DFT results

Crystal, Case, Theory, Remark, Result
bare (001) face of TiSi2 in the C54 structure (Strukturbericht notation), "bis(cyclopentadienyl)ruthenium adsorbed, 1.57 nm² cell", r2SCAN+rVV10, includes a rearrangement of the surface; the adsorbed molecule has a nearly broken bond; the slab has a lower form, "change in the surface-normal dipole moment per cell on adsorption, positive if its positive end is on the vacuum side 0.24 e Å; change in work function upon adsorption -0.30 eV; ΔE_ZPE of adsorption -0.05 eV; harmonic entropy change of adsorption, ΔS_ads(250 °C, 1 bar) -169 J/(mol K)"
amorphous Ta2O5 with 4.7 OH per nm², "H2O adsorbed on a full inhibitor layer of acetylacetone (enol) (bound by Hacac + OH* → C5H7O2* + H2O; 3.1 per nm²), 1.27 nm² cell", r2SCAN+rVV10, one patch of a glass that a learned potential made; the slab has a lower form, "change in the surface-normal dipole moment per cell on adsorption, positive if its positive end is on the vacuum side -0.22 e Å; ΔE_ZPE of adsorption 0.09 eV; harmonic entropy change of adsorption, ΔS_ads(250 °C, 1 bar) -131 J/(mol K)"
bare amorphous Al2O3 substrate, "MoCl5 adsorbed, 1.11 nm² cell", r2SCAN+rVV10, one patch of a glass that a learned potential made; the adsorbed molecule has a nearly broken bond, "change in the surface-normal dipole moment per cell on adsorption, positive if its positive end is on the vacuum side -0.05 e Å; ΔE_ZPE of adsorption 0.03 eV; harmonic entropy change of adsorption, ΔS_ads(250 °C, 1 bar) -193 J/(mol K)"
native-oxide model for ruthenium consisting of a disordered RuO2 layer on Ru(0001) with 3.8 OH per square nanometre, "butylphosphonic acid adsorbed, 1.57 nm² cell", r2SCAN+rVV10, "a lower, reacted state exists; one patch of a glass that a learned potential made", "change in the surface-normal dipole moment per cell on adsorption, positive if its positive end is on the vacuum side 0.34 e Å; change in work function upon adsorption -0.38 eV; ΔE_ZPE of adsorption 0.06 eV; harmonic entropy change of adsorption, ΔS_ads(250 °C, 1 bar) -243 J/(mol K)"
bare Mo(110), "(1-ethyl-1,4-cyclohexadiene)(ethylbenzene)ruthenium adsorbed, 1.12 nm² cell", r2SCAN+rVV10, crowded by its periodic images; the adsorbed molecule has a nearly broken bond, "change in the surface-normal dipole moment per cell on adsorption, positive if its positive end is on the vacuum side 0.91 e Å; change in work function upon adsorption -1.52 eV; ΔE_ZPE of adsorption -0.25 eV; harmonic entropy change of adsorption, ΔS_ads(250 °C, 1 bar) -203 J/(mol K)"
"Si(100)-(2×1) with two H per dimer, one on each dimer atom", "tetrakis(dimethylamido)molybdenum adsorbed, 1.18 nm² cell", r2SCAN+rVV10, an electron probably moves on adsorption, "change in the surface-normal dipole moment per cell on adsorption, positive if its positive end is on the vacuum side 0.59 e Å; ΔE_ZPE of adsorption 0.04 eV; harmonic entropy change of adsorption, ΔS_ads(250 °C, 1 bar) -197 J/(mol K)"
"methylated amorphous SiO2 (a model of SiOCH), with 2.8 Si-CH3 and 1.4 OH per nm²", "WF6 adsorbed, 1.45 nm² cell", r2SCAN+rVV10, one patch of a glass that a learned potential made; the slab may have a lower form, "change in the surface-normal dipole moment per cell on adsorption, positive if its positive end is on the vacuum side -0.05 e Å; ΔE_ZPE of adsorption 0.02 eV; harmonic entropy change of adsorption, ΔS_ads(250 °C, 1 bar) -147 J/(mol K)"
bare TiN(100) slab, "dicarbonyl(methylcyclopentadienyl)(nitrosyl)molybdenum adsorbed, 1.16 nm² cell", r2SCAN+rVV10, -, "change in the surface-normal dipole moment per cell on adsorption, positive if its positive end is on the vacuum side -0.29 e Å; change in work function upon adsorption 0.43 eV; ΔE_ZPE of adsorption 0.00 eV; harmonic entropy change of adsorption, ΔS_ads(250 °C, 1 bar) -242 J/(mol K)"
amorphous HfO2 with 6.7 OH/nm², "PCl3 adsorbed, 1.19 nm² cell", r2SCAN+rVV10, one patch of a glass that a learned potential made, "change in the surface-normal dipole moment per cell on adsorption, positive if its positive end is on the vacuum side -0.16 e Å; ΔE_ZPE of adsorption 0.01 eV; harmonic entropy change of adsorption, ΔS_ads(250 °C, 1 bar) -158 J/(mol K)"
"4H-SiC(0001), with one H on each top Si atom", "bis(cyclopentadienyl)ruthenium adsorbed, 0.98 nm² cell", r2SCAN+rVV10, on the hexagonally stacked one of this polytype's two terraces, "change in the surface-normal dipole moment per cell on adsorption, positive if its positive end is on the vacuum side 0.06 e Å; ΔE_ZPE of adsorption 0.01 eV; harmonic entropy change of adsorption, ΔS_ads(250 °C, 1 bar) -155 J/(mol K)"
"model native oxide of Mo: a-MoO3, 4.1 OH nm⁻²", "(dimethylamino)trimethylsilane adsorbed, 1.46 nm² cell", r2SCAN+rVV10, "a lower, reacted state exists; an electron probably moves on adsorption; one patch of a glass that a learned potential made; the adsorbed molecule is an ion", "change in the surface-normal dipole moment per cell on adsorption, positive if its positive end is on the vacuum side 0.77 e Å; ΔE_ZPE of adsorption 0.03 eV; harmonic entropy change of adsorption, ΔS_ads(250 °C, 1 bar) -182 J/(mol K)"
AlN(0001) with 3/4 ML NH2 and 1/4 ML NH3 on the top-layer Al atoms, "tricarbonyl(2,3-dimethylbutadiene)ruthenium adsorbed, 1.00 nm² cell", r2SCAN+rVV10, the polar slab has an unscreened field, "change in the surface-normal dipole moment per cell on adsorption, positive if its positive end is on the vacuum side -0.03 e Å; ΔE_ZPE of adsorption 0.02 eV; harmonic entropy change of adsorption, ΔS_ads(250 °C, 1 bar) -192 J/(mol K)"
bare W(110) slab, "bis(cyclopentadienyl)dimethylhafnium adsorbed, 1.13 nm² cell", r2SCAN+rVV10, the adsorbed molecule has a nearly broken bond, "change in the surface-normal dipole moment per cell on adsorption, positive if its positive end is on the vacuum side 1.03 e Å; change in work function upon adsorption -1.66 eV; ΔE_ZPE of adsorption -0.13 eV; harmonic entropy change of adsorption, ΔS_ads(250 °C, 1 bar) -255 J/(mol K)"
amorphous TiO2 with 4.1 OH/nm², "tetraisopropoxohafnium adsorbed, 1.46 nm² cell", r2SCAN+rVV10, one patch of a glass that a learned potential made, "change in the surface-normal dipole moment per cell on adsorption, positive if its positive end is on the vacuum side 0.74 e Å; ΔE_ZPE of adsorption 0.14 eV; harmonic entropy change of adsorption, ΔS_ads(250 °C, 1 bar) -299 J/(mol K)"
H-terminated Si0.5Ge0.5(100)-(2×1) (one H per dimer atom), "butanethiol adsorbed, 1.22 nm² cell", r2SCAN+rVV10, one random arrangement of the alloy, "change in the surface-normal dipole moment per cell on adsorption, positive if its positive end is on the vacuum side 0.22 e Å; ΔE_ZPE of adsorption 0.02 eV; harmonic entropy change of adsorption, ΔS_ads(250 °C, 1 bar) -162 J/(mol K)"
amorphous WO3 with 4.1 OH/nm² (model of the native oxide on W), "Mo(C6H6)2 adsorbed, 1.46 nm² cell", r2SCAN+rVV10, "an electron probably moves on adsorption; may be too low, as electrons probably enter the slab's coarsely sampled conduction band; one patch of a glass that a learned potential made; the adsorbed molecule is an ion", "change in the surface-normal dipole moment per cell on adsorption, positive if its positive end is on the vacuum side 1.79 e Å; ΔE_ZPE of adsorption 0.07 eV; harmonic entropy change of adsorption, ΔS_ads(250 °C, 1 bar) -164 J/(mol K)"
hydroxylated m-ZrO2(-111) surface (4.5 bridging OH/nm²), "tricarbonyl(2,3-dimethylbutadiene)ruthenium adsorbed, 1.33 nm² cell", r2SCAN+rVV10, -, "change in the surface-normal dipole moment per cell on adsorption, positive if its positive end is on the vacuum side -0.14 e Å; ΔE_ZPE of adsorption 0.01 eV; harmonic entropy change of adsorption, ΔS_ads(250 °C, 1 bar) -192 J/(mol K)"
bare Cu(111) slab, "H2O adsorbed on a full inhibitor layer of ethanethiol (bound by EtSH → C2H5S* + ½ H2; 6.1 per nm²), 1.48 nm² cell", r2SCAN+rVV10, -, "change in the surface-normal dipole moment per cell on adsorption, positive if its positive end is on the vacuum side -0.32 e Å; change in work function upon adsorption 0.39 eV; ΔE_ZPE of adsorption 0.04 eV; harmonic entropy change of adsorption, ΔS_ads(250 °C, 1 bar) -89 J/(mol K)"
β-phase Si3N4(0001) covered by 6.0 OH and 6.0 NH per nm², "(cyclopentadienyl)trimethoxohafnium adsorbed, 1.50 nm² cell", r2SCAN+rVV10, the slab has a lower form, "change in the surface-normal dipole moment per cell on adsorption, positive if its positive end is on the vacuum side 0.42 e Å; ΔE_ZPE of adsorption 0.05 eV; harmonic entropy change of adsorption, ΔS_ads(250 °C, 1 bar) -266 J/(mol K)"
native copper oxide modeled as Cu2O(100) with 5.6 bridging OH nm⁻², "(benzene)(1,3-cyclohexadiene)ruthenium adsorbed, 1.43 nm² cell", r2SCAN+rVV10, -, "change in the surface-normal dipole moment per cell on adsorption, positive if its positive end is on the vacuum side 0.35 e Å; ΔE_ZPE of adsorption 0.01 eV; harmonic entropy change of adsorption, ΔS_ads(250 °C, 1 bar) -184 J/(mol K)"
Ru(0001) with O adatoms occupying 25% of the hcp hollow sites in a (2×2) array, "aniline adsorbed, 1.01 nm² cell", r2SCAN+rVV10, -, "change in the surface-normal dipole moment per cell on adsorption, positive if its positive end is on the vacuum side 0.51 e Å; change in work function upon adsorption -0.92 eV; ΔE_ZPE of adsorption 0.07 eV; harmonic entropy change of adsorption, ΔS_ads(250 °C, 1 bar) -187 J/(mol K)"